DFT results

According to r2SCAN+U shifted to the HSE06 gap, Li2UNbO6 (P21/c) has an onset of direct absorption at 1 per μm of 4.67 eV, a calculated onset above band gap of 1.38 eV, an onset of direct absorption at 10 per μm of 4.98 eV, a direct absorption at 589 nm of 0.00 per μm and an efficiency of an ideal solar cell 0.5 μm thick by direct absorption of 0.3 %.